Computed values

compound & space group & case & method & remark & result \\
\hline
α-quartz silicon(IV) oxide & P3$_{2}$21, No. 154 & substitutional copper impurity at the silicon site (Cu$_{Si}$), charge -1, spin 1, about C2 symmetry, nucleus: O with 1 Si at 1.59 Å and 1 Cu at 1.82 Å, 1.82 Å from the atom with the most spin, mean of 2 alike & HSE & - & net p spin on the atom (in its PAW sphere) 0.202 electrons \\
amorphous In-Ga-Zn oxide (In:Ga:Zn = 4:2:3) & - & O atom (bonded to 2 In and 1 Ga; 2.64 Å from the defect) at interstitial H (charge -1; as a hydroxyl; nearest metals In at 2.6 Å, In at 2.7 Å, In at 3.0 Å, Zn at 3.0 Å and In at 3.2 Å) & HSE06 on r2SCAN geometries & such values missed their lab check; a learned potential made the glass; metals trap two of the electrons, and in HSE06 such forms are almost never as stable as charge +1 & quadrupole coupling C_Q of ¹⁷O 5.95 MHz \\
HfO2 & Pca21 & N migration by the interstitial mechanism, path: the lowest for long-range travel along one line, charge -3 & r²SCAN & depends on the cell's size; a rival form or path lies close; not checked against measurements & lowest principal value of the saddle's elastic dipole less the ground state's orientation average (positive if it expands the crystal) -9.3 eV; middle principal value of the saddle's elastic dipole less the ground state's orientation average (positive if it expands the crystal) -7.8 eV; highest principal value of the saddle's elastic dipole less the ground state's orientation average (positive if it expands the crystal) 6.3 eV \\
reduced-density amorphous InGaZnO$_{4}$ (ρ = 5.24 g cm⁻³) & - & In atom (with a share of the trapped electrons; neighbours O at 2.09, 2.14 and 2.18 Å; nearest metal In at 2.90 Å; 3.9 Å from the defect) at an O vacancy holding one H (charge -1; as H on metal; the missing O was bonded to 2 Ga and 1 Zn; nearest metals Ga at 1.8 Å, Ga at 1.9 Å, Zn at 2.4 Å, Zn at 3.1 Å and Zn at 3.3 Å) & LAK on r2SCAN geometries & such values missed their lab check, which had only other elements; a learned potential made the glass; metals trap two of the electrons, and in HSE06 such forms are almost never as stable as charge +1; the sign means little, as η is near 1 & quadrupole coupling C_Q of ¹¹⁵In 438 MHz; field-gradient asymmetry η 0.93 \\
the reaction Mo(NH2)I* → Mo(HI)(NH)* on Mo/N-terminated β-Mo2N(001) & - & - & harmonic transition-state theory on rev-vdW-DF2 & this method missed its lab check on barriers; a lower path, on which other bonds change too, may exist; the barrier may be too low, as DFT didn't follow the whole path & log10 of the backward rate constant in s⁻¹ (300 °C) 5.1 \\
clean Ru(0001) & - & (1-ethyl-1,4-cyclohexadiene)(ethylbenzene)ruthenium adsorbed on a full inhibitor layer of butanal (bound by butanal → C4H7O* + ½ H2; 3.8 per nm²), 1.57 nm² cell, gas at 10 Pa & transition-state theory on optB88-vdW//r2SCAN+rVV10 & not checked against measurements; with estimated vibrations & log10 of the equilibrium fractional coverage by the intact molecule, ignoring reactions (250 °C) -5.6 \\
gas-phase SeH⁺ production via e⁻ + SeH(NCO) → SeH⁺ + NCO + 2e⁻ & - & - & r2SCAN-D4//ωB97X-D3(BJ) & not checked against measurements & thermochemical threshold energy at 0 K 12.22 eV \\
perovskite SrTiO3 with 1 Hf for Ti in 4 formula units & - & (110) film at +2% biaxial strain, space group P1 & DFT-LDA & not checked against measurements; for one orientation of the dopants & strain energy relative to the stress-free cell 40.1 meV per formula unit; mean in-plane stress (positive if tensile) 5.5 GPa \\
reaction Mo((CH3)3CN)2Cl2(g) + 1/2 O2(g) → Mo(s) + 2 CH3C(CH3)NH(g) + 1/2 C2H4(g) + CO(g) + 2 HCl(g) & - & - & optB88-vdW//rev-vdW-DF2 & this method missed its lab check, putting depositions too far uphill & electronic reaction energy 2.59 eV; reaction free energy with each gas at 1 bar (200 °C) -0.78 eV; reaction free energy with each gas at 1 bar (300 °C) -1.40 eV; reaction free energy with each gas at 1 bar (400 °C) -2.02 eV \\
Cu & Fm-3m & cleavage through a sheet of Sn on Cu sites in the (110) plane, 2.77 Sn per nm² or 1 per 4 primitive cells of the plane, neutral cell, cut between atomic planes 1.26 Å apart & PBEsol on rescaled r2SCAN geometries & the same calculation in r2SCAN missed its lab check & change in the relaxed work of separation per Sn atom (its segregation energy from the crystal to the new surface, negative if it embrittles) -1.54 eV; relative change in the relaxed work of separation (from the pure crystal's) -17.9 % \\
gaseous PdCp⁺ & - & triplet, cation of: (cyclopentadienyl)palladium & ωB97X-D3(BJ) & - & Hirshfeld charge on the Pd atom 0.76 e; Hirshfeld charge on the cyclopentadienyl ligand 0.24 e; Hirshfeld spin population on the Pd atom 0.96; Hirshfeld spin population on the cyclopentadienyl ligand 1.04 \\
the reaction CH3C(O)NC* → CH3CO* + CN* on Ir(111) & - & - & optB88-vdW//rev-vdW-DF2 & not checked against measurements & reaction energy (each species adsorbed separately) 0.30 eV \\